[harmonic transition-state theory on r2SCAN+rVV10//rev-vdW-DF2] the reaction CNH* → NH* + C* on Hf/N-terminated HfN(100) (remark: the same calculation in rev-vdW-DF2 missed its lab check on barriers; the program warned about an electronic state; the barrier may be too low, as DFT didn't follow the whole path): decadic logarithm of the forward rate coefficient in s⁻¹ at 200 °C = -0.2, decadic logarithm of the forward rate coefficient in s⁻¹ at 300 °C = 2.0, decadic logarithm of the forward rate coefficient in s⁻¹ at 400 °C = 3.6, log10 of the site-normalized backward rate constant in s⁻¹ at unit coverages, 300 °C = 4.7
[optB88-vdW//rev-vdW-DF2] RuCp(CO) adsorbed on Ru(10-15) (remark: the same calculation in rev-vdW-DF2 missed its lab check): formation energy (reference phases: Ru(s), CH4(g), H2O(g), H2(g)) = 4.20 eV
[transition-state theory on HSE06-D3(BJ)//r2SCAN+rVV10] amorphous TiO2 with 4.1 OH per nm², reaction O-H* + MoCl5 → O-MoCl4* + HCl at a full inhibitor layer of butanethiol (bound by BuSH + OH* → C4H9S* + H2O; 2.7 per nm²), 1.46 nm² cell, gas at 10 Pa (remark: not checked against measurements; a lower path may exist; an unconfirmed saddle; one patch of a glass that a learned potential made; with estimated vibrations): lg(k/s⁻¹) for the reaction starting from the adsorbed state, 400 °C = -1.0
[PBE0-D3(BJ)//ωB97X-D3(BJ)] the gas-phase dissociation TiCp → Ti + Cp (remark: not checked against measurements; a ground state's spin is unsure): 0 K bond dissociation energy = 3.79 eV
[optB88-vdW//rev-vdW-DF2] HCOOH* dissociation to COOH* and H* on the PhEt-covered Mo(110) surface (1.7 PhEt/nm²), 1.75 nm² cell, PhEt: ethylbenzene (remark: the same calculation in rev-vdW-DF2 missed its lab check on clean surfaces' barriers; the barrier may be too high, as the path starts above the reactants' lowest state; the search may have missed a lower arrangement of the layer): energy barrier for the surface reaction from the adsorbed initial state = 0.54 eV, Ea,rev (from separately adsorbed products) = 1.03 eV
[ωB97X-D3(BJ)] gaseous SiF2(OSiH3)⁺, singlet, cation of: difluoro(siloxo)silicon: ZPE correction = 1.016 eV, lowest harmonic wavenumber ν̃_min = 25 cm-1, highest harmonic vibrational frequency = 2353 cm-1
[r²SCAN] In-Ga-Zn oxide (amorphous, 4:1:1 metal atomic ratio), In atom (bonded to 6 O; 2.89 Å from the defect) at interstitial H (charge -1; as H on metal; nearest metals In at 1.8 Å, In at 2.0 Å, In at 2.9 Å, In at 3.0 Å and Ga at 3.0 Å) (remark: not checked against measurements; a learned potential made the glass; usually not the lowest form at this charge; without the cell's charged background, about 0.2 eV higher per unit of positive charge; with the core hole its sign may differ): initial-state In 1s core-level binding energy shift relative to the In average in the defect-free film = 0.13 eV, defect-induced initial-state shift in the In 1s binding energy of the same atom = 0.11 eV
[PBEsol] α-cristobalite SiO2(101) with a single-silanol density of 4.9 nm⁻², band of the C-C stretch of CH bonded to two C and Ru (mixed with the bend of CH bonded to two C and Ru; the lower in wavenumber of 2 such; 2 modes per cell) at the reacting site after the step O-H* + Ru(EtCp)(dmpd) → O-Ru(EtCp)* + Hdmpd (dmpd = 2,4-dimethylpentadienyl), 1.6 nm² supercell (remark: the product may have lower forms): average length of the stretching bonds = 1.440 Å
[HSE06 on r2SCAN geometries] amorphous Ga-Zn-O with Ga:Zn = 1:5, O atom (bonded to 2 Ga and 1 Zn; 3.46 Å from the defect) at interstitial H (charge +1; as a hydroxyl; nearest metals Zn at 2.4 Å, Zn at 2.6 Å, Zn at 2.6 Å, Zn at 3.0 Å and Ga at 3.0 Å) (remark: such values missed their lab check; a learned potential made the glass): C_Q(¹⁷O) = 5.39 MHz
[PBE0-D3(BJ)//ωB97X-D3(BJ)] gaseous BMe2(O2CH), name: (formato)dimethylborane (remark: not checked against measurements): ionisation energy (vertical) = 10.83 eV, adiabatic ionization potential = 9.66 eV
[r2SCAN+rVV10] adsorbate-free Si(001)-(2x1), gain peak (mostly the Si-H stretch of SiH2 bonded to Cl and Si; the lower in wavenumber of 2 such) in the infrared difference spectrum (after less before, reacting groups only, field normal to the surface, 20 cm-1 line width) of the step SiH3Cl(g) → SiH2Cl* + H* (at the two atoms of one dimer (bare Si and bare Si)), 2.4 nm² supercell (remark: not checked against measurements; this method's intensities are noisy on Si and Ge, and weak ones by twofold or more; the product may have lower forms): infrared intensity per cell of a single line as high as the gain peak = 1.3 km/mol
[r2SCAN+rVV10] β-Si3N4(0001) with 6.0 OH and 6.0 NH per nm², carrying the product of O-H* + MoCl5 → O-MoCl4* + HCl, reaction MoCl4* + H2 → MoHCl3* + HCl, 1.50 nm² surface unit cell (remark: the precursor's own reaction is doubtful; the slab has a lower form): d(Mo–H) of the new bond in the product = 1.67 Å
[r2SCAN with spin–orbit coupling + Boltzmann transport with a constant mean free path] NaCl-type LuBi, cell and coordinates from the r²SCAN meta-GGA (remark: not checked against measurements; without dispersion, so weakly bound layers or chains may lie too far apart): relative resistivity change in a transverse magnetic field (orbital effect, averaged over three axes, B times mean free path of 100 T nm) = 1.2 %, relative resistivity change in a transverse magnetic field (orbital effect, averaged over three axes, B times mean free path of 1000 T nm) = 68 %, longitudinal orbital MR ratio [ρ(B) − ρ(0)]/ρ(0) at Bℓ = 100 T nm, three-axis mean = 0.090 %, longitudinal orbital MR ratio [ρ(B) − ρ(0)]/ρ(0) at Bℓ = 1000 T nm, three-axis mean = 2.6 %
[r2SCAN-D4//ωB97X-D3(BJ)] gas-phase reaction Mo(CO)5 + Si(NH2)(OSiH3)3 → MoH(NHSi(OSiH3)3)(CO)5, second reactant: a molecular model of an amino group on oxide; surface modeled: silicon oxynitride (remark: not checked against measurements; the pair has a much lower bound form, so the molecule may stay on the site instead; the product's new H bridges the metal and a ligand's carbon): enthalpy of reaction at 298 K = 44.1 kJ mol⁻¹
[PBEsol] boron interstitial solute in the (103)[010] symmetric tilt grain boundary of WSi2 with the C11b structure, one impurity atom per 1.00 nm² (remark: not checked against measurements): Rice-Wang change in work of separation per solute atom, solute at its most stable site on either fracture surface (negative if embrittling) = -1.56 eV
[r²SCAN] 4H-SiC [P63mc], C_Si-O_i complex, 4H polytype, charge 0, C1 symmetry, local vibrational mode: the highest of 6, an asymmetric C-O-Si stretch: harmonic ¹⁶O → ¹⁸O isotope shift for the defect O atom = -40.4 cm-1, isotopic shift Δω in the harmonic approximation (¹³C relative to ¹²C at a site 1.41 Å from the O of the defect) = -15.6 cm-1
[rev-vdW-DF2//r2SCAN+rVV10] BCl3 adsorbed on hydroxylated m-HfO2(001), 7.6 bridging OH nm⁻², associative (non-dissociative) adsorption at 0.95 nm⁻² (remark: not checked against measurements): binding energy to the surface (negative if bound) = -1.75 eV
[CCSD(T)//ωB97X-D3(BJ)] gas-phase abstraction pathway from GeH4 + H to GeH3 + H2 (remark: the same calculation in ωB97M-V missed its lab check on activation energies; its basis overbinds saddles with such heavy atoms, so the barrier is probably too low): 298 K activation enthalpy for the doublet channel measured from the separated-reactant asymptote = 9.1 kJ mol⁻¹
[rev-vdW-DF2] reaction Ni(acac)2* → Ni(acac)* + acac* on Ni/Si-terminated NiSi(111) precovered with 1.3 acac per nm², 1.54 nm² cell, acac: acetylacetonate (remark: the saddle has no imaginary mode on a rigid slab; DFT didn't follow the whole path): Ni–O distance in the transition state, breaking bond = 2.73 Å, total net Bader charge of the adsorbed species in the TS geometry = -2.76 e, ΔZPE‡ (forward) = 0.01 eV
[DD-PBE0 on HSE06 geometries] InGaZnO4 [P2/m], Si_Ga-Zn_Ga complex, Ga and Zn ordered in rows, charge +1, spin 1/2, about C1 symmetry, nucleus: Zn with 5 O at 1.95 to 2.17 Å, part of the defect, 2.15 Å from the atom with the most spin: N↑ − N↓ in the atom's Voronoi cell = -0.004 electrons
[r2SCAN+rVV10] polar Pca2₁ ZrO2 containing Al on 6.25% of cation sites together with compensating O-site vacancies on 1.56% of O sites, in-plane cell vectors of the polar phase's (111) plane scaled by -1% biaxial strain, own orientation of lowest energy, one special quasi-random Zr30Al2O63 cell (remark: the best-oriented polar phase is strongly distorted): Q_Bader(Al), mean = 2.59 e, Q_Bader(Zr), mean = 2.69 e, Q_Bader(O), mean = -1.36 e
[RPBE on rescaled rev-vdW-DF2 geometries] near-surface diffusion of F deeper into Al/Co-terminated CoAl(110), 1.5 F atoms per nm², from the lowest-energy adsorption site to the lowest-energy subsurface site at depth ≤ 2.15 Å (remark: not checked against measurements): overall energy barrier without zero-point correction = 4.18 eV
[optB88-vdW//rev-vdW-DF2] bond cleavage in MoO2Cl2* forming MoOCl2* + O* on Si-terminated tetragonal MoSi2(112) after preadsorption of 7.3 O atoms nm⁻², 1.24 nm² surface supercell (remark: the same calculation in rev-vdW-DF2 missed its lab check on clean surfaces' barriers; the layer has a lower arrangement that the search missed; the surface itself rearranges; may include a further rebuilding of the surface; only an estimate, as no saddle converged): transition-state level on the energy profile, with the gas-phase reactant as zero = -3.30 eV
[rev-vdW-DF2] interstitial F atom in the subsurface layers of the Al/Sc-terminated Al3Sc(111) slab, 4 F adatoms per cell (4.6 nm⁻²), the most weakly bound one moved to its preferred site between 2.15 and 4.3 Å deep while the rest remain adsorbed: F local vibrational mode (LVM) frequency, lowest of three, host frozen = 207 cm-1, F vibrational frequency (second highest of three modes, frozen lattice) = 267 cm-1, F local vibrational mode (LVM) frequency, highest of three, host frozen = 279 cm-1
[harmonic transition-state theory on optB88-vdW//rev-vdW-DF2] HCOOH* → COOH* + H* on Rh(111) (remark: the same calculation in rev-vdW-DF2 missed its lab check on barriers; the saddle is mainly another motion than the bond's breaking): decadic logarithm of the forward rate coefficient in s⁻¹ at 200 °C = 7.8, decadic logarithm of the forward rate coefficient in s⁻¹ at 300 °C = 8.7, decadic logarithm of the forward rate coefficient in s⁻¹ at 400 °C = 9.3, log10 of the site-normalized backward rate constant in s⁻¹ at unit coverages, 300 °C = 4.0, log10 of the reaction probability per gas-surface collision at 300 °C = -1.3
[optB88-vdW//rev-vdW-DF2] splitting of chemisorbed CH3CH2CH into adsorbed CH3CH2C and a hydrogen adatom on Si-terminated TaSi2(10-12) (remark: the same calculation in rev-vdW-DF2 missed its lab check): energy barrier for the surface reaction from the adsorbed initial state = 0.48 eV
[r2SCAN+rVV10] Be-substituted wurtzite ZnO (25% cation-site substitution), (0001) film, εxx = εyy = +3%, single SQS cell (Zn36Be12O48), single ferroelectric domain (remark: not checked against measurements): second-order elastic constant C11 = 221 GPa, second-order elastic constant C12 = 110 GPa, second-order elastic constant C13 = 108 GPa, second-order elastic constant C33 = 199 GPa, second-order elastic constant C44 = 57 GPa
[r2SCAN+rVV10 on r2SCAN geometries] initially bare W(110), then modified (added Cl: 4.7 per nm²), recoil ejection of Cl from the surface, kick along the outward normal to the Cl atom, which has 3 Cl-W bonds to the surface and is outermost, 0.85 nm² cell at 0 K (remark: the same calculation in r2SCAN missed its lab check on differences between elements' cohesive energies): energy cost of removing a neutral chlorine atom with all atomic positions fixed = 4.45 eV
[ωB97M-V//ωB97X-D3(BJ)] gas-phase dissociative electron attachment e⁻ + GeMe3(OAc) → GeMe3 + OAc⁻ (remark: not checked against measurements): thermodynamic energy threshold E_thr at 0 K = 1.28 eV
[HSE06 + Boltzmann transport with a constant mean free path] Zr2TlC [P63/mmc], cell and coordinates from the r²SCAN meta-GGA (remark: the same calculation in r2SCAN missed its lab check; so anisotropic that a polycrystal's value can lie far from the mean): ordinary low-field Hall coefficient RH for B ∥ a at 295 K (negative for electrons) = 6.98 ×10⁻¹⁰ m³/C, RH (ordinary, B → 0, B ∥ c, T = 295 K, negative if electron-like) = 5.34 ×10⁻¹⁰ m³/C, direction-averaged initial slope dρ_H/dB of the ordinary Hall resistivity at 295 K (negative if electron-like) = 6.43 ×10⁻¹⁰ m³/C
[HISS] threefold-coordinated Ge atom bonded to two Ge and one O, close to the SiO2/Ge(001) interface, 0.6 Å into the Ge from interface 1, total charge 0, reaction: Ge• + H2 → Ge-H + H (remark: one path at one site in one model; the released atom ends up bonded, not free; not checked against measurements): activation energy of the forward reaction = 1.02 eV
[scalar-relativistic ωB97M-V] Ca + Ge system (two neutral atoms in free space), classical trajectories on the repulsive branch of the lowest potential curve found, at the stated c.m. energy (remark: not checked against measurements): σm at 100 eV = 3.81 Å², σm at 300 eV = 2.22 Å², σm at 1000 eV = 1.09 Å², σm at 3000 eV = 0.545 Å²